Computed values

Task: estimate the PBE+D3(BJ) result for a sheet of Bi3SbTe6 (Cm) (2 layers).
Answer: average nearest-neighbor distance 3.061 Å, distance between the outermost atomic planes 17.68 Å and average interlayer distance d 10.15 Å

Task: estimate the GGA-PBEsol result for the (110) surface of C11b Cr2Al (I4/mmm) (8.3 Å film) (remark: doubtful).
Answer: average nearest-neighbor distance 2.327 Å, vertical distance between the film's topmost and bottommost nuclei 6.607 Å and minimum distance between any two atoms 2.193 Å

Q: What does GGA-PBE give for the (100) surface plane of WTiO4 (Imm2, #44) (8.0 Å slab)?
A: The average nearest-neighbor distance is 1.870 Å, the vertical distance between the film's topmost and bottommost nuclei is 6.418 Å and the minimum distance between any two atoms is 1.835 Å.

Task: estimate the rev-vdW-DF2 result for an atomically thin sheet of PtTe (R-3m, #166) (number of layers: 2).
Answer: average nearest-neighbor distance 2.623 Å, distance between the outermost atomic planes 10.69 Å and average interlayer distance d 6.699 Å

Q: What does GGA-PBE give for the (010) surface plane of Ag4GeCS6 (Cm, #8) (17.7 Å slab)?
A: The average nearest-neighbor distance is 2.134 Å, the vertical distance between the film's topmost and bottommost nuclei is 15.63 Å and the minimum distance between any two atoms is 1.708 Å.

Q: What does DFT-LDA give for the (0001) surface plane of rhombohedral diindium trioxide (4.8 Å slab)?
A: The average nearest-neighbor distance is 2.006 Å, the vertical distance between the film's topmost and bottommost nuclei is 3.101 Å and the minimum distance between any two atoms is 1.975 Å.

Q: What does GGA-PBEsol give for the (11-20) surface of Si2CGe (P3m1) (3.4 Å film)?
A: The average nearest-neighbor distance is 1.983 Å, the vertical distance between the film's topmost and bottommost nuclei is 2.869 Å and the minimum distance between any two atoms is 1.756 Å.

Q: What does GGA-PBE give for the (100) surface of Sr2NiWO6 (I4/m) (11.2 Å film) (remark: not the ground state)?
A: The average nearest-neighbor distance is 2.004 Å, the vertical distance between the film's topmost and bottommost nuclei is 11.16 Å and the minimum distance between any two atoms is 1.782 Å.

Task: estimate the GGA-PBEsol result for the (110) surface plane of InPbTe2 (P4/mmm, #123) (9.5 Å slab).
Answer: average nearest-neighbor distance 3.085 Å, vertical distance between the film's topmost and bottommost nuclei 6.584 Å and minimum distance between any two atoms 2.981 Å

Q: What does GGA-PBEsol give for a thin (0001)-oriented layer of Al3Ni2 (ca. 10 Å thick, outermost aluminum exchanged for indium)?
A: The average nearest-neighbor distance is 2.454 Å, the distance between the outermost atomic planes is 8.723 Å and the nearest-neighbor distance between a substituted site and the rest of the film is 2.613 Å.

Task: estimate the GGA-PBEsol result for a thin (101)-oriented layer of NiFe (thickness ≈ 10 Å, indexed as {111} in the underlying cubic cell, Mn substituted for the outermost Fe).
Answer: average nearest-neighbor distance 2.442 Å, distance between the outermost atomic planes 8.310 Å and nearest-neighbor distance between a substituted site and the rest of the film 2.482 Å

Task: estimate the GGA-PBEsol result for the (100) surface plane of LaRhSi3 (I4mm, #107) (10.6 Å slab).
Answer: average nearest-neighbor distance 2.500 Å, vertical distance between the film's topmost and bottommost nuclei 8.478 Å and minimum distance between any two atoms 2.286 Å

Q: What does GGA-PBEsol give for the (111) surface plane of L12 MnPt3 (20.1 Å slab)?
A: The average nearest-neighbor distance is 2.719 Å, the vertical distance between the film's topmost and bottommost nuclei is 17.93 Å and the minimum distance between any two atoms is 2.683 Å.

Q: What does GGA-PBEsol give for the (110) surface plane of FeCoB (Fmmm, #69) (7.1 Å slab)?
A: The average nearest-neighbor distance is 2.030 Å, the vertical distance between the film's topmost and bottommost nuclei is 6.377 Å and the minimum distance between any two atoms is 1.938 Å.

Task: estimate the GGA-PBEsol result for the (110) surface plane of PtCdPb (F-43m, #216) (4.6 Å slab).
Answer: average nearest-neighbor distance 2.712 Å, vertical distance between the film's topmost and bottommost nuclei 2.517 Å and minimum distance between any two atoms 2.691 Å

Q: What does GGA-PBEsol give for the (110) surface plane of Th3B2C3 (P2/m, #10) (13.0 Å slab)?
A: The average nearest-neighbor distance is 2.021 Å, the vertical distance between the film's topmost and bottommost nuclei is 11.02 Å and the minimum distance between any two atoms is 1.448 Å.